Relaxed structures from a DFT study of interstitial He at the coherent twin boundary on (111) in Pt (Fm-3m)

They can include metastable forms and reference structures, such as a clean host or a free molecule. Learned potentials proposed many of the starting structures, and made any amorphous part.

A guest at one site (HePt192), relaxed in r2SCAN:
193
Lattice="8.3613 -4.8274 0 0 9.6548 0 0 0 36.4897" pbc="T T T"
He 2.789 0.808 1.111
Pt 5.633 -3.227 2.249
Pt 6.941 -0.809 2.239
Pt 0.065 1.613 2.243
Pt 5.506 1.613 2.243
Pt 8.299 1.6 2.249
Pt 6.992 4.019 2.239
Pt 1.357 4.099 2.231
Pt 4.213 4.099 2.231
Pt 4.182 -0.855 2.295
Pt 2.786 6.449 2.252
Pt 1.39 8.801 2.294
Pt 2.785 1.866 2.598
Pt 5.612 -1.623 4.548
Pt 6.949 0.793 4.522
Pt 0.025 3.225 4.525
Pt 5.546 3.225 4.525
Pt 8.32 3.204 4.548
Pt 6.983 5.62 4.522
Pt 1.375 5.683 4.533
Pt 4.195 5.682 4.532
Pt 2.785 -1.588 4.558
Pt 1.374 0.789 4.6
Pt 4.197 0.789 4.6
Pt 2.785 3.346 4.67
Pt 4.187 -2.387 6.817
Pt 6.981 -2.415 6.804
Pt 2.785 0.016 6.847
Pt 5.588 -0.002 6.821
Pt 1.39 2.428 6.846
Pt 4.18 2.428 6.846
Pt 6.95 2.412 6.804
Pt 0.006 4.838 6.803
Pt 5.565 4.838 6.803
Pt 8.344 4.825 6.821
Pt 2.785 4.882 6.844
Pt 1.383 7.268 6.817
Pt 5.571 -3.201 9.108
Pt 8.353 -3.202 9.115
Pt 1.386 -0.784 9.122
Pt 4.184 -0.784 9.122
Pt 6.973 -0.789 9.108
Pt 2.785 1.626 9.136
Pt 5.578 1.625 9.115
Pt 1.393 4.044 9.125
Pt 4.177 4.044 9.125
Pt 6.959 4.038 9.108
Pt 0 6.454 9.108
Pt 2.785 6.471 9.122
Pt 8.358 -4.815 11.41
Pt 4.181 -2.403 11.414
Pt 6.965 -2.4 11.408
Pt 2.785 0.008 11.417
Pt 5.573 0.013 11.41
Pt 8.358 0.014 11.41
Pt 1.39 2.426 11.415
Pt 4.181 2.426 11.415
Pt 6.967 2.428 11.408
Pt 2.785 4.84 11.414
Pt 5.574 4.841 11.41
Pt 1.389 7.252 11.414
Pt 6.966 -4.014 13.674
Pt 2.785 -1.602 13.677
Pt 5.574 -1.6 13.676
Pt 8.36 -1.6 13.675
Pt 1.391 0.812 13.677
Pt 4.179 0.812 13.677
Pt 6.966 0.814 13.674
Pt 2.785 3.226 13.679
Pt 5.572 3.227 13.675
Pt 8.358 3.227 13.676
Pt 1.391 5.64 13.677
Pt 4.179 5.64 13.677
Pt 5.573 -3.213 15.944
Pt 8.359 -3.213 15.943
Pt 1.391 -0.8 15.943
Pt 4.179 -0.8 15.943
Pt 6.966 -0.799 15.943
Pt 2.785 1.613 15.945
Pt 5.573 1.614 15.943
Pt 8.359 1.614 15.944
Pt 1.392 4.028 15.944
Pt 4.179 4.028 15.944
Pt 6.966 4.028 15.943
Pt 2.785 6.441 15.943
Pt 8.359 -4.825 18.212
Pt 4.179 -2.412 18.212
Pt 6.966 -2.412 18.213
Pt 2.785 0.002 18.212
Pt 5.573 0.002 18.212
Pt 8.359 0.002 18.212
Pt 1.392 2.416 18.213
Pt 4.179 2.416 18.213
Pt 6.966 2.416 18.213
Pt 2.785 4.829 18.213
Pt 5.573 4.829 18.212
Pt 1.392 7.243 18.212
Pt 5.573 -1.61 20.482
Pt 8.36 -1.61 20.481
Pt 1.392 0.804 20.481
Pt 4.179 0.804 20.481
Pt 6.966 0.803 20.482
Pt 2.785 3.217 20.482
Pt 5.573 3.217 20.481
Pt 8.36 3.217 20.482
Pt 1.392 5.631 20.481
Pt 4.179 5.631 20.481
Pt 6.966 5.631 20.482
Pt 2.785 8.045 20.481
Pt 8.359 -3.223 22.75
Pt 4.18 -0.809 22.748
Pt 6.967 -0.81 22.75
Pt 2.786 1.605 22.747
Pt 5.573 1.604 22.75
Pt 8.36 1.604 22.75
Pt 1.392 4.019 22.748
Pt 4.179 4.019 22.748
Pt 6.966 4.018 22.75
Pt 2.786 6.433 22.749
Pt 5.573 6.432 22.75
Pt 1.392 8.846 22.748
Pt 6.966 -2.423 25.015
Pt 2.786 -0.008 25.01
Pt 5.574 -0.009 25.013
Pt 8.36 -0.009 25.015
Pt 1.39 2.405 25.01
Pt 4.181 2.405 25.01
Pt 6.967 2.405 25.015
Pt 2.786 4.819 25.012
Pt 5.573 4.818 25.015
Pt 8.358 4.818 25.013
Pt 1.391 7.232 25.012
Pt 4.18 7.232 25.013
Pt 5.572 -1.621 27.308
Pt 8.359 -1.623 27.311
Pt 1.39 0.79 27.303
Pt 4.181 0.79 27.303
Pt 6.968 0.793 27.312
Pt 2.786 3.195 27.298
Pt 5.574 3.205 27.311
Pt 1.393 5.615 27.308
Pt 4.179 5.615 27.308
Pt 6.964 5.62 27.312
Pt 0 8.034 27.308
Pt 2.786 8.031 27.301
Pt 6.959 -2.42 29.611
Pt 2.786 -0.014 29.584
Pt 5.578 -0.007 29.603
Pt 8.359 -0.01 29.612
Pt 1.386 2.402 29.596
Pt 4.185 2.402 29.596
Pt 6.973 2.408 29.611
Pt 2.786 4.802 29.598
Pt 5.574 4.817 29.612
Pt 8.355 4.82 29.603
Pt 1.393 7.222 29.596
Pt 4.179 7.222 29.596
Pt 4.18 -0.815 31.843
Pt 2.786 1.597 31.841
Pt 1.391 8.84 31.843
Pt 8.346 -3.214 31.868
Pt 6.951 -0.801 31.884
Pt 5.587 1.613 31.868
Pt 1.385 4 31.872
Pt 4.186 4 31.872
Pt 6.981 4.027 31.884
Pt 0.006 6.429 31.886
Pt 2.786 6.39 31.85
Pt 5.565 6.429 31.886
Pt 2.785 7.927 34.028
Pt 8.323 -1.594 34.143
Pt 1.375 0.821 34.094
Pt 4.196 0.821 34.094
Pt 2.786 3.2 34.135
Pt 5.61 3.233 34.143
Pt 6.983 -4.01 34.168
Pt 5.547 -1.614 34.166
Pt 6.95 0.817 34.168
Pt 1.376 5.586 34.159
Pt 4.195 5.586 34.159
Pt 0.024 8.041 34.166
Pt 2.785 -0.247 36.105
Pt 8.301 0.01 36.442
Pt 1.391 2.463 36.399
Pt 4.181 2.464 36.399
Pt 2.786 4.817 36.442
Pt 5.631 4.838 36.442
Pt 6.994 -2.409 36.453
Pt 0.063 -0.003 36.451
Pt 5.508 -0.003 36.452
Pt 6.939 2.419 36.453
Pt 1.358 7.169 36.462
Pt 4.213 7.169 36.462
